Simulation summary

## Ta4Nb5Mo intermetallic [P4/mmm]
r²SCAN results
plasma frequency: 7.51 eV
rms electron group velocity at EF: 5.70 ×10⁵ m/s
product of resistivity and mean free path: 5.30 ×10⁻¹⁶ Ω m²
minimum unscreened plasma frequency: 6.33 eV
maximum plasma frequency: 8.04 eV
figure of merit ρλ along the optimal transport axis: 4.57 ×10⁻¹⁶ Ω m²

## La6SiP2Se3 [C2/m]
r2SCAN+rVV10 results
plasma frequency: 3.53 eV
rms electron group velocity at EF: 6.50 ×10⁵ m/s
product of resistivity and mean free path: 26.3 ×10⁻¹⁶ Ω m²
minimum unscreened plasma frequency: 3.35 eV
maximum plasma frequency: 3.64 eV
figure of merit ρλ along the optimal transport axis: 24.7 ×10⁻¹⁶ Ω m²

## Pt7Ge2B2 [Cmmm]
r²SCAN results
plasma frequency: 4.81 eV
rms electron group velocity at EF: 7.91 ×10⁵ m/s
product of resistivity and mean free path: 18.0 ×10⁻¹⁶ Ω m²
minimum unscreened plasma frequency: 4.26 eV
maximum plasma frequency: 5.07 eV
figure of merit ρλ along the optimal transport axis: 15.1 ×10⁻¹⁶ Ω m²

## Tb2Tl [Pmmn]
r²SCAN results
plasma frequency: 1.90 eV
rms electron group velocity at EF: 2.97 ×10⁵ m/s
product of resistivity and mean free path: 43.2 ×10⁻¹⁶ Ω m²
minimum unscreened plasma frequency: 1.80 eV
maximum plasma frequency: 1.97 eV
figure of merit ρλ along the optimal transport axis: 40.8 ×10⁻¹⁶ Ω m²